Simulation summary

* bare Mo(110), reaction [C8H17O3P]H* + MoO2Cl2 → [C8H17O3P]MoOCl2(OH)* at a full inhibitor layer of octylphosphonic acid (bound by OctPO3H2 → PC8H18O3* + ½ H2; 5.9 per nm²), less one molecule per cell,, 1.54 nm² cell: r2SCAN+rVV10 (remark: an unconfirmed saddle; other bonds change too; the reference layer relaxed to a lower form) reacting H-O distance at the transition state (shorter of two) 1.10 Å, reacting H-O distance at the transition state (longer of two) 1.37 Å, reacting Mo-O distance at the transition state 2.23 Å
* a-HfO2 with an OH site density of 6.7 sites/nm², reaction O-H* + Hf(OiPr)4 → O-Hf(OiPr)3* + iPrOH (Hf(OiPr)4 = tetraisopropoxohafnium) at a full inhibitor layer of bis(dimethylamino)dimethylsilane (bound by SiMe2(NMe2)2 + H* → SiC4H12N* + C2H7N; 1.7 per nm²), slab cell with a surface area of 1.19 nm²: r2SCAN+rVV10 (remark: a surface atom is drawn up, over an unknown barrier; one patch of a glass that a learned potential made) reacting H-O distance at the transition state (shorter of two) 1.22 Å, reacting H-O distance at the transition state (longer of two) 1.22 Å, reacting Hf-O distance at the transition state (shorter of two) 2.10 Å, reacting Hf-O distance at the transition state (longer of two) 2.18 Å